Computed values

When a superlattice of alternating (001) layers of perovskite CaTiO3 and CaZrO3 (layer thicknesses of 1 and 1 cation planes, stress-free P21 structure) is calculated with r2SCAN+rVV10 (remark: not checked against measurements), the mean Ca–X distance (X = bonded atom) is 2.450 Å, the shortest Ca bond length is 2.291 Å, the effective coordination number (ECN) of calcium is 6.9, the maximum displacement d_max of Ca from its ideal site is 0.36 Å, the mean Ti–X distance (X = bonded atom) is 1.954 Å and the shortest Ti bond length is 1.878 Å.